First-principles data

Ni$_2$MnFe (Pmm2) was studied in r²SCAN (remark: doubtful: it includes the strain energy of another functional's geometry), where its E$_f$ equals -0.01 eV per atom.
Ta2MoSi2C5 (P3m1) was studied in HSE (remark: doubtful: it includes the strain energy of another functional's geometry), where its E$_f$ equals 0.13 eV per atom.
Within BEEF-vdW, U2Fe3Si (P63/mmc) (remark: doubtful: it includes the strain energy of another functional's geometry) is found to have an E$_f$ of -0.35 eV per atom.
HgWO$_4$ (I4$_1$/a) was studied in HSE, where its E$_f$ equals -1.47 eV per atom. When HgWO4 (C2/c) is measured, the formation enthalpy is -937 kJ/mol (298 K).
Within MS2, HgSiSbAs (I2$_1$2$_1$2$_1$) (remark: doubtful: it includes the strain energy of another functional's geometry) is found to have an E$_f$ of 0.10 eV per atom.
Within PET-OMAD-S (machine-learned potential), YSn2N3 (I4/mmm) is found to have an E$_f$ of -0.34 eV per atom.
Within r²SCAN, TiV$_3$In$_2$Ge$_2$ (P3m1) is found to have an E$_f$ of 0.07 eV per atom.
V$_4$Mn$_5$O$_{12}$ (C2/c) was studied in r²SCAN, where its E$_f$ equals -2.33 eV per atom.
Within HSE, Mg$_2$Fe$_3$Al (R$\bar{3}$m) (remark: doubtful: it includes the strain energy of another functional's geometry) is found to have an E$_f$ of 0.11 eV per atom.
Within PET-OMat-S (machine-learned potential), TiCrB$_4$ (P6/mmm) is found to have an E$_f$ of -0.70 eV per atom.
Ca2PbBiO6 (R3) was studied in GGA-PBEsol, where its E$_f$ equals -1.89 eV per atom.
Within PET-MAD-S 1.6 (machine-learned potential), Pb2Zn4SSe5 (Cm) is found to have an E$_f$ of -0.72 eV per atom.
Within r²SCAN, Al2PAs (R-3m) is found to have an E$_f$ of -0.35 eV per atom.
Ti6O (P-31m) was studied in r²SCAN, where its E$_f$ equals -0.89 eV per atom.
WMo$_3$S$_4$Te$_4$ (P$\bar{6}$m2) was studied in r2SCAN+D3(BJ), where its E$_f$ equals -0.58 eV per atom.
Mg$_4$SSe$_2$Te (Aem2) was studied in r²SCAN, where its E$_f$ equals -1.39 eV per atom.
Within BLYP, Ti$_2$NbVO$_8$ (Pmmm) is found to have an E$_f$ of -2.85 eV per atom.
HfMnIr (Imma) was studied in PET-OMat-S (machine-learned potential), where its E$_f$ equals -0.64 eV per atom.
Ru$_2$BC (P$\bar{6}$m2) was studied in vdW-DF-cx (remark: doubtful: it includes the strain energy of another functional's geometry), where its E$_f$ equals 0.06 eV per atom.
TiRh$_2$Al$_5$ (Cm) was studied in GGA-PBEsol, where its E$_f$ equals -0.53 eV per atom.
Ti$_3$Ga$_4$ (Immm) was studied in r²SCAN, where its E$_f$ equals -0.45 eV per atom.
B$_2$Al$_4$N$_5$As (P3m1) was studied in PET-OMat-S (machine-learned potential), where its E$_f$ equals -0.78 eV per atom.
PbCdSe2 (Pmmn) was studied in vdW-DF3-opt2, where its E$_f$ equals -0.43 eV per atom.
Mn$_4$Pt$_2$ZnCu (C222) was studied in r²SCAN, where its E$_f$ equals -0.50 eV per atom.
Within r²SCAN, KScSe$_2$ (P3m1) is found to have an E$_f$ of -1.77 eV per atom.
MgZn$_2$HgTe$_4$ (I$\bar{4}$) was studied in GGA-PBEsol, where its E$_f$ equals -0.44 eV per atom.
TaV$_2$W$_2$Si$_{10}$ (I4/mmm) was studied in DFT-LDA (remark: doubtful: it includes the strain energy of another functional's geometry), where its E$_f$ equals -0.48 eV per atom.
Pb$_2$Hg$_2$SeTe$_3$ (Pmm2) was studied in DFT-LDA (remark: doubtful: it includes the strain energy of another functional's geometry), where its E$_f$ equals -0.24 eV per atom.
SnY$_4$S$_7$ (P$\bar{3}$m1) was studied in r2SCAN+rVV10, where its E$_f$ equals -2.05 eV per atom.
Within GGA-PBEsol, LiMgPdSn-type TiFeCoAl is found to have an E$_f$ of -0.62 eV per atom.
Within GAM, RuCu$_6$Pd$_2$ (Immm) (remark: doubtful: it includes the strain energy of another functional's geometry) is found to have an E$_f$ of 0.08 eV per atom.
La$_2$Al$_3$LuO$_9$ (P3m1) was studied in SevenNet-0 (machine-learned potential), where its E$_f$ equals -2.82 eV per atom.